Computed values

Sr2ScBiO6 [Fm-3m, cubic] / DFT (LDA) / volume: 13 Å³ per atom
Pd3AgSn2Sb6 [R-3, rhombohedral] / DFT (r2SCAN) / volume: 24 Å³ per atom